Calculated properties

Task: estimate the DFT-PBE result for a neutral interstitial hydrogen atom in TiHfMg4O8 (#12) (28-atom simulation cell).
Answer: calculated gap between filled and empty levels 0.000 eV

Q: What does DFT-PBE give for a neutral germanium vacancy (site 14 of 15) in Ge15Si (#6) (32-atom simulation cell)?
A: The calculated gap between filled and empty levels is 0.000 eV.

Task: estimate the DFT-PBEsol result for a neutral gallium-on-indium antisite defect in Ga3InSb4 (#115) (32-atom simulation cell).
Answer: calculated gap between filled and empty levels 0.000 eV

Task: estimate the DFT-PBEsol result for indium on the germanium site in FeSi-type RuGe (1 of 16 replaced).
Answer: calculated gap between filled and empty levels 0.000 eV

Q: What does DFT-r2SCAN give for Sn substituting for Sb (next to 4 Al) in Al4B2As3Sb3 (P3m1) (1 in 9)?
A: The calculated gap between filled and empty levels is 0.000 eV.

Q: What does DFT-PBEsol give for mercury on the indium site (next to 4 N) in In4N3P (#25) (12.5% Hg-doped)?
A: The calculated gap between filled and empty levels is 0.000 eV.

Task: estimate the DFT-PBEsol result for a neutral germanium vacancy (site 1 of 2) in SnGe2N4 (#11) (28-atom simulation cell).
Answer: calculated gap between filled and empty levels 0.000 eV

Q: What does DFT-PBE give for PtSnS2Te2 (#8)?
A: The calculated gap between filled and empty levels is 0.000 eV.

Task: estimate the PBEsol+D3(BJ) result for GaInPAs (#160).
Answer: calculated gap between filled and empty levels 0.099 eV

Q: What does HSE06@PBE give for antimony on the selenium site (site 1 of 2) in β-NaFeO2-type GaLiSe2 (1 of 16 replaced)?
A: The calculated gap between filled and empty levels is 1.284 eV, the net spin moment of the cell is 1 μB and the largest spin moment on one atom is 0.275 μB.

Task: estimate the DFT-PBEsol result for a neutral tellurium vacancy in rocksalt PbTe (#225) (32-atom simulation cell).
Answer: calculated gap between filled and empty levels 0.066 eV

Task: estimate the PBE+D3(BJ) result for Cl substituting for Se (site 4 of 5) in Mo4S2Se5Te (P3m1) (20% Cl).
Answer: calculated gap between filled and empty levels 0.000 eV